According to DFT-r2SCAN, Li3AgZn [P21/m, monoclinic] has an average volume per atom of 16 Å³ per atom.
At the DFT-r2SCAN level, LaScPd2Ge2 [P-3m1, trigonal] shows a density of 7.52 g cm⁻³, a cohesion energy of 5.00 eV atom⁻¹ and a DOS at the Fermi level of 0.353 per eV per atom.